DFT results

r²SCAN+D3(BJ) run on AgSbSeS2 (Cm, monoclinic) finished: near-Fermi-level density of states (DOS, window half-width ≈ 0.4 eV) = 0.402 states/eV per atom
DFT (LDA) run on rock-salt neptunium nitride, Hf substitutional on Np, 1/16 substitution finished: near-Fermi-level density of states (DOS, window half-width ≈ 0.4 eV) = 1.933 states/eV per atom, spin polarization near EF = 65.55 %, total magnetic moment per cell = 38.4 Bohr magnetons, largest single-site spin moment (m_max) = 2.282 Bohr magnetons
r²SCAN+D3(BJ) run on Ca3Zn8In3 (C2/m, monoclinic), Cd substitutional on In (8-fold site), 1/6 substitution finished: near-Fermi-level density of states (DOS, window half-width ≈ 0.4 eV) = 0.354 states/eV per atom
DFT-r2SCAN run on Ta3B4 (Immm, orthorhombic), In substitutional on Ta (7-fold site), doped with 6.67% indium finished: near-Fermi-level density of states (DOS, window half-width ≈ 0.4 eV) = 0.236 states/eV per atom
DFT-r2SCAN run on TiNb3C2N2 (I4/mmm, tetragonal), neutral C on the N site, 32-atom simulation cell finished: near-Fermi-level density of states (DOS, window half-width ≈ 0.4 eV) = 0.383 states/eV per atom
DFT-r2SCAN run on Ag2ZnAsS4 (I-4, tetragonal) finished: near-Fermi-level density of states (DOS, window half-width ≈ 0.4 eV) = 0.302 states/eV per atom
DFT-HSE06 run on MoPt9In2 (P4/mmm), Cu substituting for Pt (site 3 of 4), 1 in 18 finished: near-Fermi-level density of states (DOS, window half-width ≈ 0.4 eV) = 0.395 states/eV per atom
MGGAC run on theta-Al2Cu (I4/mcm, tetragonal), Zr substitutional on Al, doped with 25% zirconium finished: near-Fermi-level density of states (DOS, window half-width ≈ 0.4 eV) = 0.436 states/eV per atom
SCAN+rVV10 run on Nb3B2 (P4/mbm), Ga substituting for B, 1 in 12 finished: near-Fermi-level density of states (DOS, window half-width ≈ 0.4 eV) = 0.314 states/eV per atom
r²SCAN+SOC run on Ti3Ir2In3 (P-62m), Sc substituting for Ti, 1 in 9 finished: near-Fermi-level density of states (DOS, window half-width ≈ 0.4 eV) = 0.423 states/eV per atom
r²SCAN+rVV10 run on FePd3Au (C2/c), neutral Pd vacancy (next to 3 Au, 2 Fe and 7 Pd), 30-atom cell finished: near-Fermi-level density of states (DOS, window half-width ≈ 0.4 eV) = 0.630 states/eV per atom, spin polarization near EF = -47.96 %, total magnetic moment per cell = 24.3 Bohr magnetons, largest single-site spin moment (m_max) = 3.564 Bohr magnetons
DFT-HSE06 run on Ca2Au3Bi (P6/mmm, hexagonal), Zr substitutional on Ca (next to 12 Au and 2 Ca), 1/12 substitution (remark: doubtful) finished: near-Fermi-level density of states (DOS, window half-width ≈ 0.4 eV) = 0.280 states/eV per atom
DFT-r2SCAN run on Sr4Bi2Sb (I-42d, tetragonal), neutral Bi vacancy defect, 28-atom simulation cell finished: near-Fermi-level density of states (DOS, window half-width ≈ 0.4 eV) = 0.441 states/eV per atom
rSCAN run on IrPt4 (I4/m) finished: near-Fermi-level density of states (DOS, window half-width ≈ 0.4 eV) = 1.372 states/eV per atom
r²SCAN+rVV10 run on famatinite (Cu3SbS4), Cr substitutional on Sb, 1/4 substitution finished: near-Fermi-level density of states (DOS, window half-width ≈ 0.4 eV) = 0.396 states/eV per atom, spin polarization near EF = 10.43 %, total magnetic moment per cell = 1.702 Bohr magnetons, largest single-site spin moment (m_max) = 2.253 Bohr magnetons
rev-vdW-DF2 run on AgCu3 (P4/mmm) finished: near-Fermi-level density of states (DOS, window half-width ≈ 0.4 eV) = 0.291 states/eV per atom
DFT-r2SCAN run on cubic zirconium trialuminide, neutral Zr vacancy defect, 32-atom simulation cell finished: near-Fermi-level density of states (DOS, window half-width ≈ 0.4 eV) = 0.316 states/eV per atom
DFT-r2SCAN run on KTiF2Cl2 (P4/mmm), Na substituting for K, 1 in 4 finished: near-Fermi-level density of states (DOS, window half-width ≈ 0.4 eV) = 0.175 states/eV per atom, spin polarization near EF = 98.96 %, total magnetic moment per cell = 4 Bohr magnetons, largest single-site spin moment (m_max) = 0.767 Bohr magnetons
HISS run on HfTiMnRh (P4mm), neutral Rh-on-Hf antisite, 32-atom cell finished: near-Fermi-level density of states (DOS, window half-width ≈ 0.4 eV) = 0.315 states/eV per atom
vdW-DF-cx run on Pd5CuAl6 (P2/m, monoclinic) finished: near-Fermi-level density of states (DOS, window half-width ≈ 0.4 eV) = 0.263 states/eV per atom
DFT-r2SCAN run on MgNiSi (P4/nmm, tetragonal), Al substitutional on Ni, 1/8 substitution finished: near-Fermi-level density of states (DOS, window half-width ≈ 0.4 eV) = 0.448 states/eV per atom
MS-PBEl run on Ag3Ga2Al6 (R-3m), neutral Ga interstitial, 44-atom cell finished: near-Fermi-level density of states (DOS, window half-width ≈ 0.4 eV) = 0.343 states/eV per atom
DFT-PBEsol run on La2PTe (Pmmn) finished: near-Fermi-level density of states (DOS, window half-width ≈ 0.4 eV) = 0.401 states/eV per atom, G_Hill = 36.44 GPa, E_VRH = 92.88 GPa, highest zone-center phonon frequency of the computed cell = 260.1 cm^-1, VRH Poisson's ratio = 0.274, polycrystalline P-wave velocity = 4.377 km s⁻¹
optB88-vdW run on NiPdPt6Ge4 (Pm, monoclinic) finished: near-Fermi-level density of states (DOS, window half-width ≈ 0.4 eV) = 0.353 states/eV per atom